With r2SCAN, we obtain for BaIrGa6 (P4/mmm) a ratio of the second-largest to the largest principal plasma energy of 1, a solar-weighted absorptance of a planar surface of 37 %, a luminous transmittance in daylight (200 nm film) of 0.00 %, a −ε′/ε″ (555 nm) of 0.39, a reflectivity R(λ = 555 nm) of 53 % and a polarization contrast in reflectance at 555 nm of 28 points.